DFT results

When Co3Pt (Pm-3m) is calculated with r²SCAN, the volume is 12.2 Å³ per atom.